| crystal | space group | functional | result |
|---|---|---|---|
| MgPt4Ge2 | P42/mnm | r2SCAN | reflectance (450 nm) 52 %; reflectance (550 nm) 56 %; reflectance (633 nm) 55 %; reflectance (650 nm) 55 % |
| LaYBiO2 | I4mm | r2SCAN | field gradient Vzz (La) 1.09 ×10²¹ V/m²; field gradient's asymmetry (La) 0.00; quadrupole coupling size (La) 5.45 MHz; highest NQR line (La) 1.17 MHz; field gradient Vzz (Y) 7.17 ×10²¹ V/m²; field gradient's asymmetry (Y) 0.00 |